Simulation summary

CaMo3(BO3)4 [C2, #5] by r2SCAN+U => single-crystal elastic constant C11 193 GPa, single-crystal elastic constant C12 171 GPa, single-crystal elastic constant C13 127 GPa, single-crystal elastic constant C22 324 GPa, single-crystal elastic constant C23 90.7 GPa, single-crystal elastic constant C33 276 GPa
Sc2ZnAl3 [Pmm2, #25] by r²SCAN => ΔH_f -0.50 eV atom⁻¹
HfZrRuIr [F-43m, #216] by r²SCAN => ω_p 5.49 eV, square root of the mean-square Fermi velocity 6.09 ×10⁵ m/s, resistivity–mean free path product (ρλ) 10.5 ×10⁻¹⁶ Ω m², current spin polarization 41 %
Zr3Ir2CuAl3 [P-62m] by r²SCAN => real part of the dielectric function at 633 nm 0.74, optical dielectric constant (imaginary part, 633 nm) 25
IrCuGe4 [I4/mcm] by r²SCAN => shortest Ge–Ge distance 2.55 angstrom, minimum Ir–Cu interatomic distance 2.58 angstrom
BaIrSnGe [P4/nmm, #129] by r²SCAN => density of states at the Fermi level with spin-orbit coupling 0.36 per eV per atom
MnZr4Te8 [C2/m] by r2SCAN+rVV10 => number of electrons in occupied 3d states per Mn atom 5.5, band center ε_3d − E_F of occupied Mn states -3.58 eV, number of electrons in occupied 4d states per Zr atom 3.0, band center ε_4d − E_F of occupied Zr states -2.93 eV, number of electrons in occupied 5s states per Te atom 1.8, band center ε_5s − E_F of occupied Te states -11.58 eV
CuMg3O4 [Pm-3m] by r²SCAN => principal EFG component V_zz at the Cu site 1.44 ×10²¹ V/m², EFG asymmetry (Cu) 0.00, modulus of the copper nuclear quadrupole coupling e²Qq/h 7.67 MHz, maximum copper nuclear quadrupole resonance (NQR) frequency 3.84 MHz, principal EFG component V_zz at the Mg site -0.13 ×10²¹ V/m², EFG asymmetry (Mg) 0.24
La3Pt3Al8 [C2/m] by r²SCAN => ΔH_f -0.86 eV atom⁻¹
Rh(NH3)3Cl3 [P2_1/m, #11] by r2SCAN+rVV10 => average Bader charge of Rh 1.11 e, average Bader charge of N -1.08 e, average Bader charge of H 0.44 e, average Bader charge of Cl -0.61 e
MoMnPt6 [P4/mmm, #123] by r²SCAN => average interband ε₂ between 800 and 2500 nm 56
V6O5F19 [Cm] by r2SCAN+U+rVV10 => number of electrons in occupied 3d states per V atom 2.7, barycentre of the filled part of the V 3d band referenced to the valence band edge E_v -4.67 eV, number of electrons in occupied 2p states per O atom 4.5, barycentre of the filled part of the O 2p band referenced to the valence band edge E_v -3.38 eV, number of electrons in occupied 2p states per F atom 5.4, barycentre of the filled part of the F 2p band referenced to the valence band edge E_v -3.73 eV
ordered LaSb0.5P0.5 [P4/mmm, #123], 121Sb Mössbauer effect by r2SCAN+rVV10 => Sb isomer shift relative to InSb 0.95 mm/s, eQV_zz(Sb) 0.46 mm/s, principal EFG component V_zz at the Sb site -1.04 ×10²¹ V/m², EFG asymmetry (Sb) 0.00
K2BaGeO4 [I-4, #82] by r2SCAN shifted to the HSE06 gap => threshold energy for direct absorption of 1 per micrometer 5.20 eV, calculated absorption edge offset above E_g 0.70 eV, threshold energy for direct absorption of 10 per micrometer 5.78 eV, optical absorption coefficient for vertical transitions at a wavelength of 589 nm 0.00 per μm, ideal solar cell efficiency for a 0.5 μm thick absorber with direct absorption only 0.0 %
Hf4CO [I4_1md, #109] by r²SCAN => volume 15.8 Å³/atom
Sr2PtCu3 [Pmm2, #25] by r²SCAN => density of states at the Fermi level with spin-orbit coupling 0.36 per eV per atom
Zr2GaAl5 [Pbam] by r²SCAN => ω_p 6.24 eV, square root of the mean-square Fermi velocity 7.93 ×10⁵ m/s, resistivity–mean free path product (ρλ) 10.8 ×10⁻¹⁶ Ω m², lowest free-carrier plasma energy 5.94 eV, plasma frequency along the direction where it is highest 6.41 eV, figure of merit ρλ along the optimal transport axis 10.5 ×10⁻¹⁶ Ω m²
YFe2O4 [C2/m] by r2SCAN+U => bulk modulus B 159 GPa
Cu6InO8 [Fm-3m, #225] by r²SCAN => shear elastic modulus 41.3 GPa, Young's modulus (Y) 114 GPa, ν 0.37, density ρ 5.42 g/cm³, bulk modulus of elasticity 150 GPa, elastic anisotropy index Aᵁ 0.02
CsPbBrCl2 [P4/mbm, #127] by r2SCAN+rVV10 => energy separation between the two highest valence bands 1.08 eV
V2Sb(PO4)3 [C2/c, #15] by r2SCAN+U => minimum P–O interatomic distance 1.50 angstrom, minimum V–O interatomic distance 1.93 angstrom, minimum Sb–O interatomic distance 2.31 angstrom
Ba4BiPO [I4mm, #107] by r2SCAN+rVV10 => ab-plane hole mass 0.27 m₀, effective hole mass along the crystallographic c axis 1.5 m₀
TlCoFeF6 [P-1, #2] by r2SCAN+U => ΔH_f -2.40 eV atom⁻¹
NaMgCo2F8 [Cmmm] by r2SCAN+U => ΔH_f -2.77 eV atom⁻¹
ordered TaW2.5Mo0.5 [Pbam, #55] by r²SCAN => volume 16.3 Å³/atom
Fe4Al3 [I4/mmm, #139] by r²SCAN => ε_2^inter(3 eV) 15, ε_2^inter(5 eV) 8.4
Ba3SnCl8 [I4/mmm, #139] by r2SCAN+rVV10 => m_e* 1.10 m₀
C44H26 [P-1, #2] by r2SCAN+rVV10 => effective mass m_n* for electrons 20° away from [111] 0.48 m₀, effective mass m_n* for electrons 8° away from [1−11] 2.4 m₀, effective mass m_n* for electrons 19° away from [10−1] 23 m₀
Bi2Ta3Se6 [P6_3/mcm, #193] by r2SCAN+rVV10 => modulus of the tantalum nuclear quadrupole coupling e²Qq/h 929 MHz, maximum tantalum nuclear quadrupole resonance (NQR) frequency 198 MHz
CoPt6Cu [Fm-3m, #225] by r²SCAN => free-carrier plasma energy without interband screening 5.74 eV, LSPR quality factor −ε′/ε″ (λ = 633 nm) 0.81, absorptance averaged over the solar spectrum in the opaque limit 25 %, T_lum (film thickness 10 nm) 18 %, average interband ε₂ between 800 and 2500 nm 74
LaMg2Pt4Al [R-3m, #166] by r²SCAN => real part of the dielectric function at 633 nm -14, optical dielectric constant (imaginary part, 633 nm) 19
Sn3As2Te6 [R-3m, #166] by r2SCAN+rVV10 => number of electrons in occupied 4p states per As atom 3.0, barycentre of the filled part of the As 4p band referenced to the valence band edge E_v -4.27 eV, number of electrons in occupied 5s states per Te atom 1.8, barycentre of the filled part of the Te 5s band referenced to the valence band edge E_v -11.58 eV, number of electrons in occupied 5p states per Te atom 4.2, barycentre of the filled part of the Te 5p band referenced to the valence band edge E_v -3.18 eV